Calculated properties

Q: What does r2SCAN+rVV10//rev-vdW-DF2 give for CCCCC adsorbed on Ru/Si-terminated CsCl-type RuSi(110) (remark: the same calculation in rev-vdW-DF2 missed its lab check)?
A: The formation energy (against CH4(g) and H2(g)) is 11.24 eV.

Q: What does PBEsol on r2SCAN geometries give for Rh-for-Ti substitution in amorphous Ti₄₂Si₈N₅₀ (unweighted average over sites) (remark: not checked against measurements; a learned potential made the glass; some hops don't start from their lowest state; some hops differ from the host atom's; other atoms move most in some hops; sites were chosen for an easy hop of the host's atom)?
A: The activation energy of the vacancy hop relative to Ti's own (barrier difference less binding) is 0.18 eV.

Task: estimate the PBE0-D3(BJ)//ωB97X-D3(BJ) result for gaseous AlHI (name: hydridoiodoaluminium) (remark: not checked against measurements).
Answer: vertical ionization energy 8.00 eV, vertical electron affinity 1.23 eV, adiabatic electron affinity 1.77 eV and anion vertical detachment energy 2.11 eV

Task: estimate the rev-vdW-DF2 result for γ-TiAl(110) (Al termination) with a NH₂ adlayer (A = 1.37 nm²).
Answer: work function (10.2 per nm²) 2.22 eV and mean Bader charge per adsorbate (10.2 per nm²) -0.92 e

Task: estimate the r2SCAN+rVV10 result for (1-ethyl-1,4-cyclohexadiene)(ethylbenzene)ruthenium adsorbed on a full inhibitor layer of bis(dimethylamino)dimethylsilane (bound by SiMe2(NMe2)2 + H* → SiC4H12N* + C2H7N; 2.1 per nm²), less one molecule per cell, on a-SiO₂ slab with 4.1 surface OH per nm² (supercell area of 1.45 nm²) (remark: one patch of a glass that a learned potential made; the reference layer relaxed to a lower form; the slab has a lower form).
Answer: shortest distance from the molecule's H to the surface's Si 2.98 Å, height of the precursor's Ru above the undisturbed layer's top heavy atom 0.3 Å and net Bader charge of the adsorbed molecule 0.02 e

Task: estimate the r2SCAN + transition-state theory result for amorphous gallium zinc oxide (Ga:Zn = 5:1 in atomic ratio) with interstitial hydrogen (sample #5, 174 atoms) (remark: a learned potential made the glass; the activation energy is too high, to judge by measurements).
Answer: log10 of the defect's diffusivity in cm²/s (at 100 °C, Fermi level at the conduction band minimum, with trapping at charge -1) -17.4, log10 of the defect's diffusivity in cm²/s (at 200 °C, Fermi level at the conduction band minimum, with trapping at charge -1) -14.2, log10 of the defect's diffusivity in cm²/s (at 300 °C, Fermi level at the conduction band minimum, with trapping at charge -1) -12.1 and log10 of the defect's diffusivity in cm²/s (at 400 °C, Fermi level at the conduction band minimum, with trapping at charge -1) -10.6

Task: estimate the r2SCAN result for Si substituting for Ti at the coincidence interface of C54 TiSi2(001) with Ti-terminated TiN(111) (one antisite atom per 1.38 nm², matched at 7:19 surface cells, rotated by 4.2°, TiN strained by -3.1% and -3.6%, with a the shortest axis and c the longest) (remark: not checked against measurements; an idealized interface, with no sites tried inside the TiN; the host has moments that may be an artifact; the interface was relaxed in a higher electronic state; the conductor would break within itself first).
Answer: free-surface segregation energy from a substitutional site in bulk TiSi2 (negative if bound) (antisite atom on the TiSi2 fracture surface) -3.99 eV

Task: estimate the HSE06 on r2SCAN+rVV10 geometries result for HfO₂ in the tetragonal P42/nmc structure with Gd replacing 3.12% of the cations and F replacing 1.56% of the anions (unstressed, disorder represented by a single Hf₃₁GdO₆₃F quasirandom cell) (remark: not checked against measurements; 4f levels left out).
Answer: theoretical band gap (counting any defect levels) 6.31 eV